DFT results

ZrB2C2 (Pbam)
functional: DFT (PBE)
magnetic moment: 0.00 μB/atom

Fe5O8 (C2, #5)
functional: r2SCAN meta-GGA
volume: 10.7 Å³/atom

TlCrBr3 (C2/c)
functional: a study of an altermagnet's splitting in HSE06 (with r²SCAN+rVV10's k-mesh correction)
mean altermagnetic splitting in HSE06: 0.074 eV

Cs2AgAu (R-3m)
functional: DFT (PBE)
volume: 54.4 Å³/atom

Mn3Fe9B2P4 (P-62m, #189)
functional: DFT (PBE)
largest atomic moment: 2.24 μB
magnetisation: 1.50 T
size of the spin polarisation at Fermi level: 42 %
lead of parallel spins over the best other order: 89 meV per magnetic atom

CsFeO2 (Ima2, #46)
functional: HSE06 hybrid DFT
calculated least direct gap: 4.85 eV
density: 4.89 g/cm³

Y4ScNi2Bi (I4/mcm, #140)
functional: r2SCAN meta-GGA
largest atomic moment: 0.32 μB
magnetisation: 0.00 T
size of the spin polarisation at Fermi level: 0.0 %
lead of parallel spins over the best other order: -19 meV per magnetic atom

KFeSi2O6 (P1, #1)
functional: r²SCAN+U
magnetic moment: 0.00 μB/atom

K2IrH6 (Fm-3m)
functional: r2SCAN meta-GGA
magnetic moment: 0.11 μB/atom

CsMnO(TeO3) (C2/m, #12)
functional: PBE+U
density: 4.57 g/cm³

NaTiO(BO3) (P-6c2)
functional: r2SCAN meta-GGA
formation energy: -2.77 eV/atom

LaFeSn2 (P4/nmm, #129)
functional: r2SCAN meta-GGA
formation energy: -0.34 eV/atom

rock-salt LaP (Fm-3m)
functional: HSE06 hybrid DFT
calculated band gap: 0.12 eV

lithium hexafluoroferrate (P-31c, #163)
functional: r²SCAN+U
volume: 10.3 Å³/atom

AgRuF4 (P21/c)
functional: r²SCAN+rVV10
remark: the magnetic order is undecided
magnetic moment: 0.17 μB/atom

WNiP (P-62m, #189), compare: mixture
functional: RPBE
volume in RPBE: 12.64 Å³ per atom
formation energy in RPBE: -0.308 eV per atom

Cs3Cr2F12 (R3m, #160)
functional: DFT (PBEsol)
remark: the magnetic order is undecided
magnetic moment: 0.18 μB/atom

cubic perovskite RbYbF3
functional: r²SCAN+rVV10
volume: 18.4 Å³/atom

FeI3 (R-3c)
functional: r²SCAN+U
volume: 34.4 Å³/atom

Ta2VC2 (R-3m, #166)
functional: r2SCAN meta-GGA
formation energy: -0.62 eV/atom

HfTi2Cr3Ge3 (Amm2)
functional: r2SCAN meta-GGA
magnetic moment: 0.62 μB/atom

SrNd2Al2O7 (I4/mmm, #139)
functional: r2SCAN meta-GGA
remark: 4f levels left out
calculated least direct gap: 4.13 eV

Li2ZnAl2S5 (P21, #4)
functional: r²SCANh
calculated least direct gap: 4.68 eV
density: 2.47 g/cm³
energy above competing phases: 3 meV/atom

MnNiPdZn2 (P2/m, #10)
functional: r2SCAN meta-GGA
magnetic moment: 0.77 μB/atom

Co2Fe3O6 (C2/m, #12)
functional: r2SCAN meta-GGA
density: 5.72 g/cm³
energy above competing phases: 128 meV/atom
cohesive energy: 5.03 eV/atom

AlThTe (I4/mmm, #139)
functional: DFT (PBE)
magnetic moment: 0.00 μB/atom

PdTl2 (I4/mcm, #140)
functional: r2SCAN meta-GGA
bulk modulus: 66 GPa

Mn3Sn (Cmcm, #63)
functional: r2SCAN meta-GGA
formation energy: -0.04 eV/atom

Gd4C2H2Se (R3m)
functional: r2SCAN meta-GGA
remark: the magnetic order is undecided
magnetic moment: 1.56 μB/atom

potassium triniobate (P21/m, #11)
functional: r²SCAN+rVV10
bulk modulus: 70 GPa

Cs4NaCl3 (Pm-3m, #221)
functional: r²SCAN+rVV10
formation energy: -1.57 eV/atom

ordered AuI2.5Br0.5 (P1, #1)
functional: r²SCAN+rVV10
magnetic moment: 0.00 μB/atom